Calculated properties

According to r²SCAN+rVV10, 1L SnS<sub>2</sub> supported on NbS<sub>2</sub> has a work of adhesion W<sub>adh</sub> for rigid separation of 0.243 J m-2, an equilibrium interlayer distance d<sub>eq</sub> of 3.31 Å, a contact work function of 6.29 eV and a vacuum level shift on adding the 2D layer of -0.139 eV.